Computed values

1. bixbyite yttrium sesquioxide, nickel-for-yttrium substitution (Ni$_{Y}$), charge -1, spin 1, on the Y site with 6 O at a mean 2.28 Å, about S6 symmetry, nucleus: Ni with 6 O at 2.24 Å, part of the defect and with the most spin: HSE (remark: transition-metal guests' couplings missed their lab check; much of the isotropic part may be the PAW potential's error; the orbital term is left out, and may be large) isotropic ⁶¹Ni hyperfine interaction 74.3 MHz